Simulation summary

crystal & symmetry & theory & remark & highest phonon wavenumber at q = 0 (without LO–TO splitting) [cm^-1] \\
\hline
MgIrGa & I4mm & PET-OMat-S (machine-learned potential) & without LO-TO splitting & 304 \\